Computed values

## interstitial H in a non-crystalline In-Ga-Zn mixed oxide (In:Ga:Zn = 1:2:1 by moles of metal)
r2SCAN meta-GGA results
remark: a learned potential made the glass; not checked against measurements; leaves out levels buried in the valence band; some of its traps are shallow in r2SCAN, and may ionise in a larger cell
standard deviation over sites of the filled Kohn-Sham defect level (charge -1, as a hydroxyl beside two trapped electrons): 0.42 eV

## H-occupied O vacancy in amorphous In-Zn oxide with In:Zn = 5:1
HSE06 hybrid DFT results
remark: a learned potential made the glass; not checked against measurements; leaves out levels buried in the valence band; some of its traps are shallow in r2SCAN, and may ionise in a larger cell
standard deviation over sites of the occupied Kohn-Sham defect level, charge -1: 0.31 eV